Formula, Symmetry, System, Functional, Minimum C–Ge interatomic distance in charge state 0 [Å], "C displacement from the ideal lattice site, charge state 0 [Å]", Minimum C–Ge interatomic distance in charge state -1 [Å], "C displacement from the ideal lattice site, charge state -1 [Å]", Minimum C–Ge interatomic distance in charge state -2 [Å], "C displacement from the ideal lattice site, charge state -2 [Å]"
ordered GeSe₀.₂₅S₀.₇₅, P1̄, "C replacing S, an ordered alloy, on the 2i site with 3 Ge neighbours at a mean 2.43 Å", r2SCAN+rVV10, 1.84, 0.54, 2.02, 0.29, 2.04, 0.28